First-principles data

## L12 FePt3 in Pm-3m
DFT (PBEsol) results
a-axis resistivity at 300 K: 19 uOhm cm
electrical resistivity along the c axis at 300 K: 28 uOhm cm

## Ti3Si2 in P4/mbm
r2SCAN meta-GGA results
a-axis resistivity at 300 K: 40 uOhm cm
electrical resistivity along the c axis at 300 K: 21 uOhm cm